SnPb3S2Se2 (Pmm2, no. 25) / HSE06 / calculated maximum bandgap in the neighbourhood of the Fermi energy: 0.405 eV / calculated E_LUMO − E_HOMO: 0.405 eV